Simulation summary

crystal & space group & case & method & remark & result \\
\hline
Janus SnSSe & P3m1 & - & PBE+D3 & - & hole mass (harmonic mean over directions) 0.659 m_e \\
AgBiCrMoO8 & I-4 & - & PBEsol+U & - & hole mass (harmonic mean over directions) 4.913 m_e; energy of mixing from AgBiCr2O8 and AgBiMo2O8 in the I-4 structure -1.419 meV/atom \\
cubic Sc$_{4}$Au$_{4}$SnGe$_{3}$ (scandium gold tin germanide) & No. 215 & - & SCAN & - & hole mass (harmonic mean over directions) 0.229 m_e; energy of mixing from ScAuSn and ScAuGe in the F-43m structure 10.91 meV/atom \\
SnGeSi2O8 & Pm & - & RPBE & - & hole mass (harmonic mean over directions) 1.421 m_e \\
monoclinic WTeS & No. 12 & nanosheet, layer count 2 & rev-vdW-DF2 & - & hole mass (harmonic mean over directions) 1.113 m_e \\
In4TeSe2S & Pm & - & RPBE & - & hole mass (harmonic mean over directions) 0.176 m_e \\
monoclinic MgZnCdO$_{3}$ (magnesium zinc cadmium oxide) & No. 8 & - & LDA & - & hole mass (harmonic mean over directions) 0.575 m_e; energy of mixing from MgZn2O3 and MgCd2O3 in the Cm structure -2.193 meV/atom \\
PbSeO3 & P21/m & - & LDA & doubtful & hole mass (harmonic mean over directions) 1.980 m_e \\
monoclinic K$_{8}$Ag$_{2}$Au$_{2}$BiSb$_{3}$ & No. 8 & - & PBE & - & hole mass (harmonic mean over directions) 1.215 m_e; energy of mixing from K4AgAuSb2 and K4AgAuBi2 in the C2/m structure 0.638 meV/atom \\
YScP2O8 & I-4m2 & - & TPSS & - & hole mass (harmonic mean over directions) 2.716 m_e \\
monoclinic Ga$_{2}$Al$_{3}$InP$_{4}$As$_{2}$ & No. 8 & - & r²SCAN & - & hole mass (harmonic mean over directions) 0.266 m_e; energy of mixing from GaAl2P2As and GaIn2P2As in the Cm structure 4.381 meV/atom \\
Sr4AlGa3Si4H4 & P3m1 & - & PBEsol & doubtful: the gap is so narrow that the bands may be inverted & hole mass (harmonic mean over directions) 0.576 m_e \\
monoclinic Ga$_{2}$Te$_{2}$ClI & No. 10 & nanosheet, layer count 4 & LDA & - & hole mass (harmonic mean over directions) 0.424 m_e \\
Al4AsPSb2 & P-42m & - & PBEsol & - & hole mass (harmonic mean over directions) 0.212 m_e; energy of mixing from Al2AsSb and Al2PSb in the P-4m2 structure 0.983 meV/atom \\
monoclinic InGaAlN$_{3}$ (indium gallium aluminum nitride) & No. 8 & - & r2SCAN+rVV10 & - & hole mass (harmonic mean over directions) 0.492 m_e \\
monoclinic In$_{2}$Ga$_{4}$P$_{3}$As$_{3}$ & No. 8 & - & revPBE & - & hole mass (harmonic mean over directions) 0.150 m_e \\